## HfMnRh2 (space group Fm-3m)
PBEsol results
largest atomic moment: 3.79 μB
magnetisation: 0.90 T
size of the spin polarisation at Fermi level: 44 %
lead of parallel spins over the best other order: 32 meV per magnetic atom

## NbVP (space group Pnma)
PBE results
volume: 14.1 Å³/atom

## CaHo2S4 (space group I-42d, no. 122), non-spin-polarized
PBE results
energy of formation: -2.08 eV/atom

## rutile ferrous fluoride (space group P42/mnm, no. 136), start: HSE06
spin-polarised G₀W₀@HSE06 results
margin from the conduction edge up to the lowest empty d level by G0W0 from HSE06: 1.73 eV